{"compound": "gas-phase ion-pair formation e⁻ + MoCp(CO)(NO) → Mo(CO)(NO)⁺ + Cp⁻ + e⁻", "method": "PBE0-D3(BJ)//ωB97X-D3(BJ)", "remark": "not checked against measurements; the double hybrid and the other functionals disagree", "thermodynamic threshold (T = 0 K) [eV]": 9.84}
{"compound": "process e⁻ + InO(OH) → InO + OH⁻ (dissociative attachment, gas phase)", "method": "CCSD(T)//ωB97X-D3(BJ)", "remark": "not checked against measurements", "thermodynamic threshold (T = 0 K) [eV]": 1.36}
{"compound": "gas-phase dissociative ionization e⁻ + Zr(CH2SiMe3)Cl3 → Zr(CH2SiMe3)Cl2⁺ (rearranged) + Cl + 2 e⁻", "method": "r2SCAN-D4//ωB97X-D3(BJ)", "remark": "not checked against measurements", "thermodynamic threshold (T = 0 K) [eV]": 11.02}
{"compound": "gas-phase electron-impact dissociative ionization e + TaCl4 → TaCl3⁺ + Cl + 2e", "method": "r2SCAN-D4//ωB97X-D3(BJ)", "remark": "not checked against measurements", "thermodynamic threshold (T = 0 K) [eV]": 11.92}
{"compound": "gas-phase electron-impact dissociative ionization e + Si2F6 → SiF3SiF2⁺ + F + 2e", "system": "parent molecule: hexafluorodisilane", "method": "PBE0-D3(BJ)//ωB97X-D3(BJ)", "remark": "not checked against measurements", "thermodynamic threshold (T = 0 K) [eV]": 14.92}
{"compound": "the gas-phase ion-pair formation e⁻ + BCl2(OEt) → BCl2⁻ + OEt⁺ (rearranged) + e⁻", "method": "ωB97M-V//ωB97X-D3(BJ)", "remark": "not checked against measurements", "thermodynamic threshold (T = 0 K) [eV]": 10.70}
{"compound": "gas-phase dissociative ionization e⁻ + Hdmamp → dmamp⁺ (rearranged) + H + 2 e⁻", "system": "parent molecule: 1-dimethylamino-2-methyl-2-propanol, dmamp: 1-dimethylamino-2-methyl-2-propoxyl radical", "method": "ωB97M-V//ωB97X-D3(BJ)", "thermodynamic threshold (T = 0 K) [eV]": 9.10}
{"compound": "gas-phase DEA reaction GeH2(PH3) + e⁻ → GeH(PH3) + H⁻", "method": "CCSD(T)//ωB97X-D3(BJ)", "remark": "not checked against measurements", "thermodynamic threshold (T = 0 K) [eV]": 2.22}
{"compound": "appearance of Br⁺ from gaseous RhOBr2 under electron impact (co-products: RhOBr + 2 e⁻)", "method": "B2GP-PLYP-D3(BJ)//ωB97X-D3(BJ)", "remark": "not checked against measurements", "thermodynamic threshold (T = 0 K) [eV]": 14.26}
{"compound": "gas-phase DEA reaction NiHCl + e⁻ → NiH + Cl⁻", "method": "B2GP-PLYP-D3(BJ)//ωB97X-D3(BJ)", "remark": "not checked against measurements; spin-contaminated", "thermodynamic threshold (T = 0 K) [eV]": 0.26}
{"compound": "gas-phase ion-pair formation e⁻ + Ti(OiPr)2 → Ti(OiPr)⁺ + OiPr⁻ + e⁻", "method": "B2GP-PLYP-D3(BJ)//ωB97X-D3(BJ)", "remark": "not checked against measurements", "thermodynamic threshold (T = 0 K) [eV]": 9.27}
{"compound": "electron-attachment-induced dissociation of gaseous BaO into O⁻ and a neutral barium atom", "method": "CCSD(T)//ωB97X-D3(BJ)", "remark": "not checked against measurements", "thermodynamic threshold (T = 0 K) [eV]": 4.16}
{"compound": "gas-phase ion-pair process e⁻ + Hf(OH)3 → Hf(OH)2⁺ + OH⁻ + e⁻", "method": "ωB97M-V//ωB97X-D3(BJ)", "remark": "not checked against measurements", "thermodynamic threshold (T = 0 K) [eV]": 10.29}
{"compound": "gas-phase electron-impact dissociative ionization e + CF3SO3H → CF2SO2OH⁺ + F + 2e", "system": "parent molecule: trifluoromethanesulfonic acid", "method": "r2SCAN-D4//ωB97X-D3(BJ)", "remark": "not checked against measurements", "thermodynamic threshold (T = 0 K) [eV]": 14.09}
{"compound": "the gas-phase ion-pair formation e⁻ + Ni(CO)2(py) → Ni(CO)2⁻ + pyridine⁺ + e⁻", "system": "py: pyridine", "method": "ωB97M-V//ωB97X-D3(BJ)", "remark": "not checked against measurements; the double hybrid and the other functionals disagree", "thermodynamic threshold (T = 0 K) [eV]": 9.66}
{"compound": "the gas-phase dissociative ionization e⁻ + BrF → Br⁺ + F + 2 e⁻", "method": "r2SCAN-D4//ωB97X-D3(BJ)", "remark": "not checked against measurements", "thermodynamic threshold (T = 0 K) [eV]": 14.35}
{"compound": "formation of the TaF4(PH3)⁺/F⁻ ion pair in electron collisions with free TaF5(PH3) molecules", "method": "ωB97M-V//ωB97X-D3(BJ)", "remark": "not checked against measurements", "thermodynamic threshold (T = 0 K) [eV]": 9.46}
{"compound": "gas-phase electron-impact dissociative ionization e + NbF4Cl → NbF4⁺ + Cl + 2e", "method": "B2GP-PLYP-D3(BJ)//ωB97X-D3(BJ)", "remark": "not checked against measurements", "thermodynamic threshold (T = 0 K) [eV]": 11.80}
{"compound": "gas-phase dissociative ionization e⁻ + Al(iPr)Cl2 → Al(iPr)Cl + Cl⁺ + 2 e⁻", "method": "r2SCAN-D4//ωB97X-D3(BJ)", "remark": "not checked against measurements", "thermodynamic threshold (T = 0 K) [eV]": 18.01}
{"compound": "Mo(CO)⁻ + H dissociation channel of electron attachment to an isolated MoH(CO) molecule", "method": "r2SCAN-D4//ωB97X-D3(BJ)", "remark": "not checked against measurements; a ground state's spin is unsure", "thermodynamic threshold (T = 0 K) [eV]": 1.94}
{"compound": "the gas-phase dissociative ionization e⁻ + Rh(CO)2 → Rh(CO)⁺ + CO + 2 e⁻", "method": "CCSD(T)//ωB97X-D3(BJ)", "remark": "not checked against measurements; a large triples correction", "thermodynamic threshold (T = 0 K) [eV]": 9.34}
{"compound": "gas-phase dissociative electron attachment e⁻ + SiMe(OEt)3 → SiMe(OEt)2⁻ + OEt", "method": "PBE0-D3(BJ)//ωB97X-D3(BJ)", "remark": "not checked against measurements; a structure keeps a stray imaginary mode", "thermodynamic threshold (T = 0 K) [eV]": 3.88}
{"compound": "GaF2⁻ + Cl dissociation channel of electron attachment to an isolated GaF2Cl molecule", "method": "ωB97M-V//ωB97X-D3(BJ)", "remark": "not checked against measurements", "thermodynamic threshold (T = 0 K) [eV]": 1.16}
{"compound": "gas-phase dissociative ionization e⁻ + BCl2(NEt2) → BCl2 + NEt2⁺ (rearranged) + 2 e⁻", "method": "ωB97M-V//ωB97X-D3(BJ)", "remark": "not checked against measurements", "thermodynamic threshold (T = 0 K) [eV]": 10.51}